compound & space group & case & theory & result \\
\hline
A15 Cr3Pt & Pm-3n & Sn substituting for Pt, 25% Sn & OFR2 & DOS within ~0.4 eV of EF 1.133 states/eV per atom \\
Te2As2S & C2/m & - & PET-OMAD-S+D3(BJ) (machine-learned potential) & volume per atom 23.2 Å³ per atom \\